Calculated properties

the aqueous conversion of [HfCl(OH)4(H2O)]⁻ (octahedral, singlet) to [HfCl(OH)4]⁻ (trigonal bipyramidal, singlet), balanced by liquid water by LC-ωPBE-D3(BJ)/SMD//B3LYP-D4 with no outer waters (remark: not checked against measurements) → standard Gibbs energy change at 25 °C 5.7 kJ/mol